Computed values

HSE06 gives Co2 Fe1 O4 in Imma a calculated Eg^dir of 2.48 eV. HSE06 gives ordered PbTe0.5S0.5 in R-3m a calculated Eg^dir of 0.99 eV and a calculated Eg^SOC of 0.27 eV. r2SCANh predicts that Pd4 Sb4 Zr3 in I-42m has a calculated Eg^dir of 1.50 eV, a density of 7.88 g/cm³ and a decomposition energy ΔEd (compound minus competing phases) of -98 meV per atom. HSE06 predicts that Ba2P2O7 in Pnma has a calculated Eg^dir of 6.97 eV.